Task: estimate the PW91 result for MgZnSi2N4 in Pc (+1.8% [010]/[001] shear strain) (remark: doubtful: it includes the strain energy of another functional's geometry).
Answer: energy relative to the unstrained cell 1.207 meV/atom

Task: estimate the DFT (PBE) result for HfTi3O8 in C2/m (uniaxially strained by +1.6% along [001]).
Answer: energy relative to the unstrained cell 1.306 meV/atom and uniaxial stress, positive in tension 2.366 GPa

Task: estimate the PET-MAD-S 1.6 (machine-learned potential) result for SnGe2O6 in C2/c (+0.5% isotropic strain within the (001) plane).
Answer: energy relative to the unstrained cell 0.395 meV/atom and mean in-plane stress, positive in tension 0.911 GPa

Q: What does PBE+D3(BJ) give for La2Cl3I3 in Amm2 (uniaxial ε_[100] = +1.5%, ε_⊥ = 0)?
A: The energy relative to the unstrained cell is 1.144 meV/atom and the uniaxial stress, positive in tension is 0.745 GPa.

Task: estimate the PBE+D3(BJ) result for 1T-HfSe2 (+3.6% [11-20]/[0001] shear strain).
Answer: energy relative to the unstrained cell 1.441 meV/atom and shear stress 0.532 GPa

Task: estimate the optB86b-vdW result for HfNiSi in F-43m (uniaxially strained by +2.25% along [001]).
Answer: energy relative to the unstrained cell 5.318 meV/atom and uniaxial stress, positive in tension 4.746 GPa

Q: What does SevenNet-l3i5 (machine-learned potential) give for Ge2SiN4 in P21/m (+1.5% isotropic strain within the (001) plane)?
A: The energy relative to the unstrained cell is 5.362 meV/atom and the mean in-plane stress, positive in tension is 4.781 GPa.

Task: estimate the CHGNet 0.3.0 (machine-learned potential) result for LaPd2Ga3 in P6/mmm (+1.2% isotropic strain within the (10-10) plane).
Answer: energy relative to the unstrained cell 0.580 meV/atom and mean in-plane stress, positive in tension 0.454 GPa

Q: What does DFT (r2SCAN) give for baddeleyite-type TiO2 in P21/c (+1.5% [001]/[010] shear strain)?
A: The energy relative to the unstrained cell is 0.498 meV/atom and the shear stress is 1.087 GPa.

Task: estimate the DFT (LDA) result for B2NP in R3m (-1% isotropic strain within the (0001) plane).
Answer: energy relative to the unstrained cell 3.060 meV/atom and mean in-plane stress, positive in tension -5.401 GPa

Task: estimate the DFT (r2SCAN) result for Ti2CSn MAX phase in P63/mmc (+1.5% [11-20]/[1-100] shear strain).
Answer: energy relative to the unstrained cell 0.961 meV/atom and shear stress 1.409 GPa

Task: estimate the DFT (PBEsol) result for Y3GaO6 in Cmc21 (uniaxially strained by +1% along [001]).
Answer: energy relative to the unstrained cell 0.970 meV/atom and uniaxial stress, positive in tension 2.562 GPa